formula; symmetry; method; result
VFe14Al; Cmmm, No. 65; r²SCAN; "site-projected magnetic moment of V -1.76 μ_B; site-projected magnetic moment of Al -0.11 μ_B"
CoIr2Al4; R-3m, No. 166; r²SCAN; site-projected magnetic moment of Co 1.11 μ_B